Calculated properties

When the F PKA in AlF₃ (α-AlF3 structure, bonded to 2 Al, 176-atom cell at 0 K, kicked along [0.7 0.3 -1 0.95], 28° from pointing at a bonded neighbour, on a line that passes 0.8 Å from the F atom 5.0 Å ahead) is calculated with RPBE molecular dynamics (remark: not checked against measurements), the threshold displacement energy for any permanent damage is 41.0 eV.
When the As PKA in ordered In₀.₅Ga₀.₅As (CuAu-ordered zinc blende structure, bonded to 2 Ga and 2 In, 144-atom cell at 0 K, kicked along [-1 0.89 0.53], 12° from pointing at a bonded neighbour, on a line that passes 0.5 Å from the Ga atom 2.4 Å ahead) is calculated with r²SCAN molecular dynamics (remark: not checked against measurements), the threshold displacement energy for any permanent damage is 10.4 eV and the displacement threshold energy Ed for creating a Frenkel pair of any atom is 10.4 eV.